First-principles data

zinc blende Si0.5Ge0.5 in F-43m, cubic, selenium-for-germanium substitution (Se_Ge), 1-in-27 replacement by DFT-LDA (remark: doubtful: it includes the strain energy of another functional's geometry) => substitutional energy 1.1 eV
FeSi-type PdAl, germanium-for-palladium substitution (Ge_Pd), 1-in-16 replacement by N12 (remark: doubtful) => substitutional energy 2.1 eV
LiNbO3-type lithium tantalate, selenium-for-oxygen substitution (Se_O), 1-in-24 replacement by MACE-MPA-0 (machine-learned potential) => substitutional energy 6.2 eV
KCd4P3 in R-3m, rhombohedral, zinc-for-cadmium substitution (Zn_Cd) (3-fold site), 1-in-16 replacement by PET-OMat-S (machine-learned potential) => substitutional energy -0.3 eV
La2AsTe in R3m, rhombohedral, phosphorus-for-tellurium substitution (P_Te), 1-in-13 replacement by DFT (PBEsol) => substitutional energy 1.0 eV
ZnHfN2 in P3m1, Si substituting for N (6-fold site), 1 in 18 by DFT-LDA (remark: doubtful: it includes the strain energy of another functional's geometry) => substitutional energy 5.4 eV
inverse perovskite Ca3SnO, germanium-for-tin substitution (Ge_Sn), 1-in-8 replacement by vdW-DF-cx => substitutional energy 0.3 eV
MgSc6SnN8 in P-42m, Bi substituting for Sn, 1 in 4 by hybrid DFT (HSE06) (remark: doubtful: it includes the strain energy of another functional's geometry) => substitutional energy 2.6 eV
Sr4GaBi in C2/c, monoclinic, indium-for-bismuth substitution (In_Bi), 1-in-4 replacement by PET-OMat-S (machine-learned potential) => substitutional energy 1.2 eV
fluorite-type PtIn2, rhodium-for-indium substitution (Rh_In), 1-in-16 replacement by vdW-DF3-opt2 (remark: doubtful: it includes the strain energy of another functional's geometry) => substitutional energy 1.0 eV
FeCo3Ni in R3m, rhombohedral, manganese-for-iron substitution (Mn_Fe), 1-in-7 replacement by SevenNet-l3i5 (machine-learned potential) => substitutional energy 0.4 eV
TiMo3Se8 in Pmm2, orthorhombic, arsenic-for-selenium substitution (As_Se) (site 3 of 4), 1-in-16 replacement by DFT-LDA (remark: doubtful: it includes the strain energy of another functional's geometry) => substitutional energy 1.4 eV
La5Ru3Ga2 in I213, cubic, lead-for-gallium substitution (Pb_Ga), 1-in-8 replacement by N12 (remark: doubtful: it includes the strain energy of another functional's geometry) => substitutional energy 0.7 eV
MgY2Rh in P4/mmm, tetragonal, copper-for-magnesium substitution (Cu_Mg), 1-in-8 replacement by DFT (r2SCAN) => substitutional energy 0.2 eV
TiNiP in Pnma, orthorhombic, platinum-for-nickel substitution (Pt_Ni), 1-in-8 replacement by r2SCAN+rVV10 (remark: doubtful: it includes the strain energy of another functional's geometry) => substitutional energy 0.5 eV
SrCuF4 in I4/mcm, tetragonal, sulfur-for-fluorine substitution (S_F), 1-in-16 replacement by DFT (r2SCAN) => substitutional energy 4.9 eV
Ru2Pt3 in R-3m, Pd substituting for Pt (next to 12 Pt), 1 in 21 by DFT (r2SCAN) => substitutional energy -0.1 eV
MgZr4Se8 in C2/m, monoclinic, iodine-for-selenium substitution (I_Se) (site 1 of 3), 1-in-16 replacement by DFT (PBEsol) => substitutional energy 0.5 eV
TiSnTaSe6 in P3m1, trigonal, indium-for-tin substitution (In_Sn), 1-in-4 replacement by HSE06+D3(BJ) => substitutional energy 0.2 eV
ordered W0.25Mo0.75Se1.5Te0.5 in Pmm2, orthorhombic, bromine-for-tellurium substitution (Br_Te), 1-in-4 replacement by OFR2 (remark: doubtful: it includes the strain energy of another functional's geometry) => substitutional energy 0.4 eV
Ga4N2PAs in Amm2, orthorhombic, silicon-for-arsenic substitution (Si_As), 1-in-6 replacement by PET-MAD-S 1.6 (machine-learned potential) => substitutional energy 1.1 eV
ZrCuGa in P-6m2, hexagonal, scandium-for-zirconium substitution (Sc_Zr) (site 1 of 2), 1-in-12 replacement by r2SCAN+SOC => substitutional energy 0.0 eV
ordered Cd0.75Zn0.25S0.75Se0.25 in Amm2, orthorhombic, mercury-for-cadmium substitution (Hg_Cd) (next to 2 S and 2 Se), 1-in-12 replacement by hybrid DFT (HSE06) => substitutional energy 1.0 eV
Co2PtCu5 in Cmmm, orthorhombic, manganese-for-cobalt substitution (Mn_Co) (next to 2 Co and 10 Cu), 1-in-8 replacement by DFT (r2SCAN) => substitutional energy -0.9 eV
BaRh2P2 in I4/mmm, tetragonal, iridium-for-rhodium substitution (Ir_Rh), 1-in-10 replacement by rev-vdW-DF2 (remark: doubtful: it includes the strain energy of another functional's geometry) => substitutional energy 0.3 eV
Ti3Pt in Pm-3n, cubic, calcium-for-platinum substitution (Ca_Pt), 1-in-8 replacement by DFT (r2SCAN) => substitutional energy 5.9 eV
orthorhombic copper zinc silicon sulfide, gallium-for-copper substitution (Ga_Cu), 1-in-8 replacement by DFT (r2SCAN) => substitutional energy 1.7 eV
InGaAl4Sb6 in Pm, Pb substituting for In, 1 in 4 by hybrid DFT (HSE06) (remark: doubtful: it includes the strain energy of another functional's geometry) => substitutional energy 1.4 eV
beta-strontium orthosilicate in P21/c, monoclinic, ruthenium-for-strontium substitution (Ru_Sr) (17-fold site), 1-in-8 replacement by BLYP (remark: doubtful: it includes the strain energy of another functional's geometry) => substitutional energy 8.5 eV
delta-Al3Ni2, platinum-for-nickel substitution (Pt_Ni), 1-in-12 replacement by DFT (PBEsol) => substitutional energy -0.8 eV
Hf3ZnGa3 in C2/m, monoclinic, cadmium-for-gallium substitution (Cd_Ga) (next to 1 Ga, 5 Hf and 3 Zn), 1-in-18 replacement by DFT (PBEsol) => substitutional energy 1.3 eV
germanium monosulfide in Amm2, orthorhombic, antimony-for-germanium substitution (Sb_Ge) (4-fold site), 1-in-12 replacement by hybrid DFT (HSE06) (remark: doubtful: it includes the strain energy of another functional's geometry) => substitutional energy 0.7 eV